[PET-MAD-S 1.6 (machine-learned potential)] InSc3O6 (space group R-3) (remark: without LO-TO splitting): top optical phonon = 647 cm⁻¹
[DFT (LDA)] tetragonal CaRh2Sc (space group P4/mmm) (remark: doubtful): density of states within about 0.2 eV of the Fermi level = 0.394 states/eV per atom, mean Fermi velocity = 6.371 10⁵ m/s
[DFT-HSE06] hexagonal Li3P2SbSr3 (space group P-62m): calculated smallest direct gap = 1.755 eV
[DFT (LDA)] rhombohedral AlB2BaGaO7 (space group R3) (remark: doubtful: it includes the strain energy of another functional's geometry): energy of formation = -2.87 eV per atom
[vdW-DF2] MgZnSi2P4 (space group Cm): volume = 21.6 Å³ per atom
[SG4] rhombohedral I2KTl (space group R3m), +4.5% uniaxial strain along [11-20]: energy relative to the unstrained cell = 2.403 meV/atom, uniaxial stress, positive in tension = 0.402 GPa
[DFT-HSE06] tetragonal AgCuMnSiTe4 (space group I-4), on the lattice of CuAgHgSiTe4: net moment = 0.62 μB per atom
[DFT-PBEsol] CoIn2Cu (space group P4/mmm) (remark: not the ground state): energy of formation = 0.10 eV per atom
[DFT-PBEsol] orthorhombic ordered Zn0.25Cd0.75O (space group Pmmm): density of states within about 0.2 eV of the Fermi level = 0.117 states/eV per atom
[HISS] rhombohedral Cl6GeNa2Sn (space group R3), on the lattice of Na2SnGeBr6 (remark: doubtful: a control may not isolate what it is meant to, or may not be quite as described): calculated band gap = 5.53 eV
[PET-OMAD-S (machine-learned potential)] cubic RhZnZr2 (space group Fm-3m): energy of formation = -0.46 eV per atom
[DFT-r2SCAN] monoclinic BaGe2Se8Sr3 (space group Pm): hole mass (harmonic mean over directions) = 0.503 m_e, highest zone-centre vibration of the computed cell = 294.8 cm⁻¹
[DFT-PBEsol] orthorhombic CNNb3Ta (space group Imm2) (remark: doubtful): electron-phonon coupling constant λ = 1.099, electrons' mean free path at 300 K = 1.307 nm
[r²SCAN+rVV10] orthorhombic NiY2Zn (space group Amm2): volume = 21.5 Å³ per atom
[PET-OMat-S (machine-learned potential)] trigonal Al2NP (space group P3m1), -0.8% biaxial strain in the (11-20) plane: volume = 15.1 Å³ per atom
[TASK] orthorhombic AsCaPSi (space group I212121): hole mass (harmonic mean over directions) = 0.414 m_e
[DFT-PBEsol] orthorhombic Ca2PdSi (space group Amm2): volume = 24.1 Å³ per atom
[OFR2] Pb2AlTaO6 (space group Fm-3m), -1% biaxial strain in the (001) plane: energy relative to the unstrained cell = 2.561 meV/atom, mean in-plane stress, positive in tension = -3.287 GPa
[vdW-DF-cx] trigonal SSeSn6Te4 (space group P3m1): calculated band gap = 0.22 eV
[DFT-PBEsol] chalcopyrite ZnGeP2 (space group I-42d), +1% biaxial strain in the (110) plane, other dimensions held (remark: doubtful): mean electronic relative permittivity = 12.50, long-wavelength refractive index (mean over directions) = 3.535 [lab value: unstrained ZnGeP2 (chalcopyrite, I-42d): electronic permittivity 10.07, refractive index 3.09]
[DFT-PBEsol] rhombohedral BeS3Te2Zn4 (space group R3m), -1% biaxial strain in the (10-10) plane: volume = 21.3 Å³ per atom
[DFT-PBEsol] cubic F6HfZn (space group Fm-3m): volume = 16.2 Å³ per atom
[DFT-HSE06] monoclinic AlAs3In3Sb (space group Cm): bulk modulus = 57 GPa
[EAM (force field)] beta1-AlCu3, +2% uniaxial strain along [001]: volume = 13.2 Å³ per atom